Simulation summary

SrCaMgAs2 [Cmc21] was studied in r2SCAN+rVV10, where its E_form equals -1.30 eV/atom.
Within r2SCAN+rVV10, half-Heusler TaRhSn is found to have an E_form of -0.53 eV/atom.
Within r²SCAN, LiHf2N3 [Cmcm] is found to have an E_form of -1.66 eV/atom.
SrMg2Au4 [I4/mmm] was studied in r²SCAN, where its E_form equals -0.67 eV/atom.
fergusonite LaNbO4 [C2/c] was studied in r²SCAN, where its E_form equals -3.42 eV/atom.
rhenium ditelluride [P-1] was studied in r2SCAN+rVV10, where its E_form equals -0.11 eV/atom.
Within HSE06+D3, ZnGa2GeN4 [Pmn21] is found to have an E_form of -0.50 eV/atom.
Within r²SCAN, MgGe(PO4)2 [C2/m] is found to have an E_form of -2.38 eV/atom.
Na2Sn3 [Fdd2] was studied in r²SCAN, where its E_form equals -0.16 eV/atom.
SbB3O6 [C2] was studied in r2SCAN+rVV10, where its E_form equals -2.31 eV/atom.
Within HSE06+D3, Cu2MgSiSe2S2 [C2] is found to have an E_form of -0.75 eV/atom.
Within HSE, LuSnSbO6 [P21/c] is found to have an E_form of -2.14 eV/atom.